tetragonal thorium palladium silicide ThPd$_{2}$Si$_{2}$ (space group I4/mmm), biaxial ε$_{∥}$ = +0.8%, (001) plane by SevenNet-l3i5 (machine-learned potential) -> E$_{strain}$ 1.110 meV per atom, average in-plane stress (σ$_{xx}$ + σ$_{yy}$)/2 (tensile > 0) 1.206 GPa
hexagonal indium monosulfide (space group P$\bar{6}$m2), biaxial ε$_{∥}$ = -1.5%, (0001) plane by DFT-LDA -> E$_{strain}$ 3.638 meV per atom, average in-plane stress (σ$_{xx}$ + σ$_{yy}$)/2 (tensile > 0) -1.595 GPa